anticotunnite sodium sulphide by HSE06 => calculated direct gap E<sub>g</sub>^dir 3.23 eV
Sr3Sc2O5Br2 in I4/mmm by r2SCAN+rVV10 => calculated direct gap E<sub>g</sub>^dir 4.81 eV
lithium yttrium antimonide Li<sub>3</sub>YSb<sub>2</sub> in #164, (01-11) surface by r2SCAN+rVV10 => E<sub>surf</sub> 0.8 J m⁻²
potarite (PdHg) in P4/mmm, (100) surface by r²SCAN => E<sub>vac</sub> − E<sub>F</sub> 4.2 eV